Compound	Space group	Case	Functional	Remark	Result
NbC	Fm-3m	interstitial F, most stable site, F taken from F2 gas	PBEsol on rescaled r2SCAN geometries	not checked against measurements; the defect's cell may have distorted, which slightly raises its energy	solution energy (without zero-point energy) 1.61 eV; solution energy (with zero-point energy from r2SCAN) 1.62 eV
amorphous oxide with a metal composition of In:Ga:Zn = 1:3:6	-	O atom (of a hydroxyl; neighbours Ga at 1.96 Å (which has 5 O), Zn at 2.00 Å (4 O); H at 0.976 Å; 0.98 Å from the defect) at interstitial H (charge +1; as a hydroxyl; nearest metals Ga at 2.4 Å, Zn at 2.6 Å, Zn at 2.6 Å, Ga at 2.8 Å and Zn at 3.1 Å), spectrum broadened by 1 eV, photon energies calibrated using the experimental ZnO peak	r2SCAN with a full core hole	not checked against measurements; a learned potential made the glass	peak cross-section of the O K-edge absorption (1st of 3 peaks) 1.25 Mb; peak cross-section of the O K-edge absorption (2nd of 3 peaks) 1.27 Mb; peak cross-section of the O K-edge absorption (3rd of 3 peaks) 0.52 Mb
β-Ga2O3	C2/m	Hf on Ga's site next to Li on Ga's site, charge +1, spin 1, on the Ga site with 4 O at a mean 1.84 Å and the Ga site with 6 O at a mean 2.00 Å, about C1 symmetry, nucleus: Ga with 6 O at 1.92 to 2.09 Å, 2.02 Å from the atom with the most spin	HSE06	the isotropic part lacks core polarization	principal ⁶⁹Ga hyperfine value (smallest in size) -31.6 MHz; principal ⁶⁹Ga hyperfine value (middle in size) -31.7 MHz; principal ⁶⁹Ga hyperfine value (largest in size) -32.6 MHz
titanium trialuminide (TiAl3)	I4/mmm, tetragonal	sulfur interstitial (S_i), lowest-energy site, S coordinated by 2 Ti and 4 Al, relative to gas-phase S2	r2SCAN+rVV10 on rescaled r2SCAN geometries	not checked against measurements	solution energy (without zero-point energy) 1.25 eV; solution energy (with zero-point energy from r2SCAN) 1.30 eV
glassy InGaZnO4	-	reaction Zn-O + NH3 → Zn-NH2 + H-O of one molecule with one Zn-O bond, at one 1.97 Å bond picked for a low transition state, with the attacked Zn bonded to 5 O, and the leaving O to 2 Zn, 1 Ga and 1 In at angles of 91°, 104° and 148° to the bond	r2SCAN on r2SCAN+rVV10 geometries	the same calculation in r2SCAN+rVV10 missed its lab check on reaction energies; a learned potential made the glass; other bonds change too; the search is unsure in glasses with a metal; the attacked bond doesn't fully break; includes a lasting rearrangement of the glass	reaction energy (from the free gas and the empty glass, negative if favourable) 0.05 eV
aminated (001) surface of monoclinic HfO2 with 3.8 bridging NH2 and 3.8 bridging OH groups per nm²	-	C atom (bonded to H and 2 O) of intact adsorbed HCOOH, surface coverage 0.95 nm⁻²	HSE06 ΔSCF on r2SCAN+rVV10 geometries	its lab check passed, but had no case like this; the surface is metastable, as it has a lower form; at best metastable, as a reacted form is lower; less sure, as electrons probably drifted into a level that the hole pulls down	core-level C 1s binding energy (from the vacuum level of the adsorbate-free surface, calibrated to one measured line) 294.38 eV
a-GaZnO (Ga:Zn = 1:1)	-	O atom (bonded to 2 Ga and 1 Zn; 2.75 Å from the defect) at interstitial H (charge -1; as H on metal; nearest metals Zn at 1.6 Å, Zn at 1.8 Å, Ga at 3.1 Å, Ga at 3.1 Å and Zn at 3.3 Å)	LAK on r2SCAN geometries	such values missed their lab check; a learned potential made the glass; usually not the lowest form at this charge	quadrupole coupling C_Q of ¹⁷O 4.64 MHz
gaseous SiCl2(OH)2	-	name: dichlorodihydroxysilane	binary-encounter-Bethe (BEB) theory on G0W0 levels//ωB97X-D3(BJ)	this method missed its lab check	peak total electron-impact ionization cross section 12.7 Å²
surface step Pt(CH3)2(CO)2* + O* → Pt(CH3)2(CO)* + CO2* on the (111) face of platinum	-	-	harmonic transition-state theory on r2SCAN+rVV10//rev-vdW-DF2	the same calculation in rev-vdW-DF2 missed its lab check on barriers	log10 of the forward rate constant in s⁻¹ (200 °C, per site at unit coverages) 2.2; log10 of the forward rate constant in s⁻¹ (300 °C, per site at unit coverages) 4.1; log10 of the forward rate constant in s⁻¹ (400 °C, per site at unit coverages) 5.4; log10 of the backward rate constant in s⁻¹ (300 °C, per site at unit coverages) -0.2
polar o-phase HfO2 (Pca2_1) doped with Sr on 3.12% of cation sites, with 1.56% of the O sites vacant for charge compensation and a further 3.12% vacant uncompensated	-	fully relaxed, one Hf31SrO61 SQS, uniform shift-across (SA) switching path through Pbcm, O passing through the cation planes	r2SCAN	the same calculation in r2SCAN+rVV10 missed its lab check; real films switch at far lower fields	intrinsic coercive field from the path's steepest slope (forward) 18.9 MV/cm; intrinsic coercive field from the path's steepest slope (backward) 17.9 MV/cm
amorphous In-Ga-Zn oxide (In:Ga:Zn = 1:4:1)	-	O atom (bonded to 1 In and 2 Ga; 2.57 Å from the defect) at interstitial H (charge +1; as a hydroxyl; nearest metals Ga at 2.4 Å, In at 2.8 Å, Ga at 2.8 Å, Ga at 3.0 Å and In at 3.1 Å)	HSE06 on r2SCAN geometries	such values missed their lab check; a learned potential made the glass	quadrupole coupling C_Q of ¹⁷O 5.84 MHz
a-GaZnO (Ga:Zn = 5:1)	-	O atom (bonded to 3 Ga at 1.87 to 1.89 Å), quenched structure 7, no defects	r2SCAN with semicore states	such values missed their lab check; a learned potential made the glass	quadrupole coupling C_Q of ¹⁷O 5.87 MHz
hafnium diboride (HfB2)	P6/mmm, hexagonal	H bound to the B vacancy, nearest neighbors of H: 1 B	RPBE on rescaled r2SCAN geometries	not checked against measurements	binding energy of interstitial H to the vacancy (positive if they attract, without zero-point energy) 1.88 eV; binding energy of interstitial H to the vacancy (positive if they attract, with zero-point energy from r2SCAN) 1.96 eV
2H-WS2 (P63/mmc) substitutionally doped with selenium to 7.7×10²⁰ cm⁻³ (2.08% of the sulfur sites)	-	layered bulk crystal, periodic neutral dopants, pristine r2SCAN+rVV10 cell, no SOC	LAK on r2SCAN+rVV10 geometries	not checked against measurements	computed band gap of the undoped host 1.193 eV; computed gap between the doped cell's filled and empty bands (at the sampled k-points) 1.177 eV
Ti2AlN	P63/mmc	Re on Al's site	PBEsol on r2SCAN geometries	not checked against measurements	solution energy (against bulk Re and bulk Al) 1.25 eV
AlInP2	P-4m2, tetragonal	substitutional potassium on the indium site (K_In)	HSE06	-	distance from the K atom to its nearest neighbour, P (charge +1) 2.92 Å; displacement of the K atom from the lattice site (charge +1) 0.97 Å; distance from the K atom to its nearest neighbour, P (charge 0) 2.85 Å; displacement of the K atom from the lattice site (charge 0) 0.97 Å; distance from the K atom to its nearest neighbour, P (charge -1) 2.80 Å; displacement of the K atom from the lattice site (charge -1) 0.54 Å
Si dangling bond back-bonded to three Si atoms, plus added SH, near the Al2O3/Si(001) interface	-	interface 1 (Al2O3 on the upper Si(001) face), 0.9 Å into the Si	HSE06	one site in one model; the site was built around H, so may be tight; a lower structure may be missing; the passivant also bonds to other atoms; not checked against measurements	binding energy (positive if bound) relative to a free SH radical (charge 0 before and after) 1.70 eV; binding energy (positive if bound) relative to a free SH radical (Fermi level at the VBM of Si) 1.65 eV; binding energy (positive if bound) relative to a free SH radical (Fermi level at mid-gap of Si) 1.70 eV; binding energy (positive if bound) relative to a free SH radical (Fermi level at the CBM of Si) 1.16 eV
clean Al(111) + 4.8 O/nm²	-	recoil ejection of Al from the surface, Al kicked along the outward surface normal with 6.754 eV, bonded by 8 Al-Al and 2 Al-O bonds, 0.70 Å beneath the topmost atom, 0.83 nm² supercell, T = 0 K, single trajectory	r2SCAN molecular dynamics	-	rise of the Al (at 7.85 fs) 0.54 Å; rise of the Al (at 15.95 fs) 1.07 Å; rise of the Al (at 22.92 fs) 1.52 Å; rise of the Al (at 31.96 fs) 2.05 Å; rise of the Al (at 42.26 fs) 2.59 Å; rise of the Al (at 52.21 fs) 3.03 Å
a free-standing (100) film of 6 cation layers cut from non-polar orthorhombic (Pbcn) ZrO2	-	indexed on a 5.0 × 5.6 × 5.2 Å cell, with 1 × (O replaced by 2 F) on each face per 29 Å² cell	HSE06 on r2SCAN+rVV10 geometries	not checked against measurements	energy of the crystal that it was cut from relative to the bulk monoclinic (P21/c) phase 112.1 meV per cation
interstitial H in amorphous In-Si oxide (In:Si = 5:1)	-	155-atom sample no. 3, Fermi level at the conduction band minimum, against ½H2	DD-PBE0	a learned potential made the glass; not checked against measurements	formation energy at the most stable site (charge +1) -0.95 eV; formation energy at the most stable site (charge -1, counting only the hydride at -1) -0.14 eV
the reaction AlH(Cp)* → Al(Cp)* + H* on Al/Cu-terminated η2-CuAl(001) (axes b < c < a)	-	-	harmonic transition-state theory on optB88-vdW//rev-vdW-DF2	the same calculation in rev-vdW-DF2 missed its lab check on barriers	log10 of the forward rate constant in s⁻¹ (200 °C) 8.1; log10 of the forward rate constant in s⁻¹ (300 °C) 9.0; log10 of the forward rate constant in s⁻¹ (400 °C) 9.6; log10 of the backward rate constant in s⁻¹ (300 °C, per site at unit coverages) 11.2
H-covered InN(0001)	-	reaction B(C2H5)3(g) + H* → B(C2H5)2* + C2H6(g) (exchange with a surface group; the molecule's C atom bonds to the surface group's H atom, and the rest of the molecule stays on the surface) at a surface In atom, H on three top atoms in four, 1.30 nm² cell	rev-vdW-DF2//r2SCAN+rVV10	not checked against measurements	activation barrier (from the adsorbed state) 0.82 eV; transition-state energy (relative to the separated reactants) 0.23 eV; reverse barrier (from the adsorbed products) 0.63 eV; overall barrier (largest rise from any state to a later one, desorption included) 0.82 eV
wurtzite ZnO	P63mc	Ce on Zn's site, charge +2	PBEsol (partly with r2SCAN force constants) + T-matrix	not checked against measurements; the defect's scattering is probably a little low; a charged defect's resonance can depend on the cell's size	lowest resonant phonon-scattering frequency (sharp or broad, from the scattering phase shifts) 1.4 THz
uncovered (110) surface of TiO2 with the rutile structure	-	ordered monolayer of the phosphonic acid C2H7O3P (R-PO(OH)2 → RPO3H* + H*, R = ethyl, H* on a surface anion)	BEEF-vdW on rev-vdW-DF2 geometries	not checked against measurements; sensitive to the slab's thickness; a small difference, which magnifies errors; at one density or more, not every molecule is bonded to the surface; at one density or more, a proton has passed between the heads, so the equation gives their average form; at one density or more, protons moved, so the layer isn't quite the equation's product	reaction energy per added molecule (on going from 3.49 to 5.23 per nm², negative if favourable) -0.4 eV
4H-carborundum	P63mc, hexagonal	silicon on the carbon site complexed with substitutional magnesium on the silicon site (Si_C–Mg_Si), carbon and silicon sites both quasi-cubic, net magnetic moments of 1 and 0 μB for charge states +1 and 0 respectively, charge state +1 in a metastable configuration	r2SCAN	one charge is never the lowest (negative U); such energies were too low in their lab check	vertical emission energy if radiative (electron capture at charge +1) 2.17 eV; vertical photoionization energy (electron release from charge 0) 2.57 eV; vertical photoionization energy (hole release from charge +1) 0.43 eV
amorphous oxide with a metal composition of In:Ga:Zn = 3:1:1	-	O atom (bonded to 3 In and 1 Zn; 3.08 Å from the defect) at an O vacancy with one H 2.1 Å away (charge -1; as H on metal; the missing O was bonded to 1 In and 3 Zn; the metals nearest to the vacant site are Zn at 1.6 Å, Zn at 1.9 Å, In at 2.0 Å, Zn at 2.7 Å and Zn at 3.3 Å)	LAK on r2SCAN geometries	such values missed their lab check; a learned potential made the glass; it may ionize in a larger cell; metals trap two of the electrons, and in HSE06 such forms are almost never as stable as charge +1	quadrupole coupling C_Q of ¹⁷O -2.24 MHz
ZrBr2* + H* → ZrBr* + HBr* step on Al-terminated ZrAl3(110) with the D0₂₃ structure	-	-	r2SCAN+rVV10//rev-vdW-DF2	the same calculation in rev-vdW-DF2 missed its lab check	activation barrier from the separately adsorbed reactants 2.17 eV
O-deficient, Mg-doped monoclinic Hf0.5Zr0.5O2 (P21/c), 6.25% of cation sites holding Mg and 3.12% of O sites empty for charge neutrality	-	film constrained in plane to the (111) net of the polar phase, biaxially strained by -2%, own lowest-energy orientation, alloy modeled by one Hf15Zr15Mg2O62 SQS	r2SCAN+rVV10	the monoclinic phase is strongly distorted	density 7.738 g/cm³; effective polar phonon frequency 307 cm-1
interstitial H near the Si2N2O/Si(001) interface	-	5.6 Å into the Si from interface 1, bonded to 2 Si at charge +1 and to 1 Si at charge -1, E_F at the Si VBM, vs. H2 molecules	HSE06	one site in one model; its depth differs with its charge; not checked against measurements	formation energy (charge -1) 2.42 eV
the gas-phase ligand exchange Cu(P(CH3)3)(acac) + SiH2Cl2 → Cu(P(CH3)3)Cl + SiH2ClOC(CH3)(CHC(CH3)(O))	-	acac: acetylacetonate	PBE0-D3(BJ)//ωB97X-D3(BJ)	not checked against measurements	activation enthalpy at 298 K (from separated reactants, singlet path) 4.5 kJ/mol
SiO2 on the (110) surface of Si0.75Ge0.25 constrained in plane to the silicon lattice	-	Si atom (bonded to 2 O at 1.60 to 1.62 Å, 1 Cl at 2.03 Å and 1 Si at 2.32 Å; bonded to the added Cl; 1.3 Å into the amorphous SiO2 from the interface) at a Si dangling bond (backed by two O and one Si) with added Cl (charge 0; 1.8 Å into the amorphous SiO2 from the interface) in a stack	r2SCAN ΔSCF on HSE06 geometries	atoms' shifts narrowly missed their lab check; one small model of the interface; the frozen core made Si's shifts 12% too large in test molecules	core-level Si 2p binding-energy shift (relative to the same atom without the defect) 0.62 eV
zircon-type ZrSiO4	-	substitutional yttrium on the zirconium site complexed with substitutional phosphorus on the silicon site (Y_Zr–P_Si), charge +1, spin 1/2, about Cs symmetry, nucleus: O with 1 Si at 1.63 Å and 2 Zr at 2.15 to 2.27 Å, 2.72 Å from the atom with the most spin, mean of 2 alike	r2SCAN on HSE06 geometries	-	quadrupole coupling eQVzz/h of ¹⁷O -2.31 MHz; net spin on the atom (in its Voronoi cell) 0.049 electrons